ordered CuIn0.5Al0.5O2 (P312) was studied in revPBE+D3 (remark: doubtful), where its hole conductivity effective mass (directional harmonic mean) equals 3.056 m_0.

SeCl4 (P2_12_12_1) was studied in LDA, where its hole conductivity effective mass (directional harmonic mean) equals 2.129 m_0.